First-principles data

When TaWSi$_2$C$_4$ [No. 156] is calculated with r²SCAN, the E$_f$ is 0.0 eV atom⁻¹.